SnGeSi4 (P-1, #2) was studied in PBE (remark: doubtful: it includes the strain energy of another functional's geometry), where its energy of mixing from GeSi2 and SnSi2 in the C2/m structure equals 3.305 meV/atom.